First-principles data

Tl3Sc(PO4)2 [P-3m1, trigonal] by r2SCAN meta-GGA => electron mass (in the ab plane) 0.63 m_e, electron mass (along c) 0.72 m_e
RbCr3S3 [P63/m, hexagonal] by r2SCAN meta-GGA => electron mass (in the ab plane) 9.8 m_e, electron mass (along c) 0.46 m_e
NaOsBr6 [C2/c, monoclinic] by r²SCAN+rVV10 => electron mass (along c) 1.4 m_e, electron mass (along b) 2.8 m_e
RbTlGa2F8 [I-4, tetragonal] by r2SCAN meta-GGA => electron mass (in the ab plane) 0.99 m_e, electron mass (along c) 1.6 m_e
CsGdTe4 [P4/nbm, tetragonal] by r²SCAN+rVV10 => electron mass (in the ab plane) 0.54 m_e, electron mass (along c) 4.7 m_e
Cr(NH3)4(OH)Cl2·2H2O [P-1] by r²SCAN+U+rVV10 => electron mass (at 4° from c) 4.2 m_e, electron mass (at 13° from a) 10 m_e
Mn3VCl8 [R-3m] by r²SCAN+U+rVV10 => electron mass (in the ab plane) 2.2 m_e
ScAlCr2O6 [R3, rhombohedral] by r²SCAN+U => electron mass (in the ab plane) 2.3 m_e, electron mass (along c) 3.1 m_e
W3Se4S2 [P-6m2] by r²SCAN+rVV10 => electron mass (in the ab plane) 0.29 m_e
Sr3NiInO6 [C2/c, monoclinic] by r²SCAN+U => electron mass (along b) 2.9 m_e, electron mass (along a) 3.0 m_e
RbLuO2 [R-3m] by r2SCAN meta-GGA => electron mass (in the ab plane) 0.52 m_e, electron mass (along c) 0.66 m_e
NaPmMgBr6 [P-31c, trigonal] by r²SCAN+rVV10 => electron mass (in the ab plane) 1.6 m_e, electron mass (along c) 20 m_e